crystal; symmetry; functional; result
LiMg2Ni3; R-3m; DFT (PBE); theoretical band gap 0.0 eV
AgIn5Te8; P-42m; r2SCAN+rVV10; net magnetic moment 0.0 μB per atom
TlTaSe3; Pnma; r2SCAN+rVV10; theoretical band gap 0.4 eV
LiTlTe2; I-42d; DFT (PBE); "density 5.49 g/cm³; energy above competing phases 64 meV/atom; cohesive energy 2.56 eV/atom"